GGA-PBEsol run on Ni3Ti-type Pt3Ti, germanium-on-titanium substitution (Ge_Ti) (site 2 of 2), 1 of 12 replaced finished: N(E) within ~0.4 eV of E_F = 0.544 states/eV per atom
GGA-PBEsol run on Co6Mn5Si (Immm, No. 71) finished: N(E) within ~0.4 eV of E_F = 0.650 states/eV per atom, spin polarization near the Fermi level = 74.76 %, Hill-averaged shear modulus G_H = 121.7 GPa, isotropic Young's modulus in the Voigt–Reuss–Hill (VRH) scheme = 310.3 GPa, largest atomic spin magnetic moment = 2.787 μB, Poisson's ratio (Voigt–Reuss–Hill average) = 0.275
r2SCAN meta-GGA run on MnCo2Sn (Fm-3m), Ta substituting for Sn, 1 in 8 finished: N(E) within ~0.4 eV of E_F = 0.498 states/eV per atom, spin polarization near the Fermi level = 7.14 %, net spin magnetisation per cell = 41.71 μB, largest atomic spin magnetic moment = 3.601 μB
HISS run on Hf2GaN (R-3m), Pb substituting for Hf, 1 in 14 finished: N(E) within ~0.4 eV of E_F = 0.282 states/eV per atom
HSE06 hybrid DFT run on Cu3Pt2 (Pm, No. 6), neutral copper antisite on the platinum site (Cu_Pt) (site 1 of 4), supercell size: 30 atoms finished: N(E) within ~0.4 eV of E_F = 0.326 states/eV per atom
BEEF-vdW run on In9Au16Pd2 (Cm, No. 8), pair in the middle configuration finished: N(E) within ~0.4 eV of E_F = 0.326 states/eV per atom
HSE12s run on Ga3AuPd4Sr2 (P-4m2, No. 115) finished: N(E) within ~0.4 eV of E_F = 0.388 states/eV per atom
GGA-PBEsol run on Y2PtSi3 (P6/mmm), Co substituting for Pt, 1 in 4 finished: N(E) within ~0.4 eV of E_F = 0.373 states/eV per atom
r2SCAN+rVV10 run on ZnNi4Y2Ge3 (C222, No. 21) finished: N(E) within ~0.4 eV of E_F = 0.636 states/eV per atom
r2SCAN meta-GGA run on Al4Pd3Ca2Ge (P-4m2, No. 115), strontium-on-calcium substitution (Sr_Ca), 1 of 8 replaced finished: N(E) within ~0.4 eV of E_F = 0.436 states/eV per atom
mBEEF run on InNbTa (I4mm, No. 107), lead-on-indium substitution (Pb_In), 1 of 9 replaced finished: N(E) within ~0.4 eV of E_F = 0.720 states/eV per atom
GGA-PBEsol run on SnRhHf (P-62c, No. 190) finished: N(E) within ~0.4 eV of E_F = 0.364 states/eV per atom